Calculated properties

wurtzite aluminum nitride, substitutional sulfur impurity at the nitrogen site complexed with a substitutional lithium impurity at the aluminum site (S_N–Li_Al), charge +2, spin 3/2, about C3v symmetry, nucleus: N with 4 Al at 1.85 to 1.90 Å, 2.95 Å from the atom with the most spin, mean of 6 alike | DD-PBE0 on HSE06 geometries (remark: the ground state is unsure) | isotropic ¹⁴N hyperfine coupling a 0.31 MHz | axial ¹⁴N hyperfine coupling b (A∥ = a + 2b) 0.42 MHz | quadrupole coupling eQVzz/h of ¹⁴N -0.08 MHz | net spin on the atom (in its Voronoi cell) 0.019 electrons